Computed values

Calculations on the complex formed by an aluminum substitutional and chromium in an interstitial position (Al_Si–Crᵢ) in diamond cubic Si (space group Fd3̄m) (charge +1, spin 2, about Cs symmetry, nucleus: Si with 3 Si at 2.35 to 2.37 Å, 1 Al at 2.55 Å and 1 Cr at 2.65 Å, 2.65 Å from the atom with the most spin, mean of 2 alike) with HSE06 yield a net spin on the atom (in its Voronoi cell) of -0.011 electrons, a net s spin on the atom (in its PAW sphere) of -0.004 electrons, a net p spin on the atom (in its PAW sphere) of -0.015 electrons and a net d spin on the atom (in its PAW sphere) of 0.001 electrons.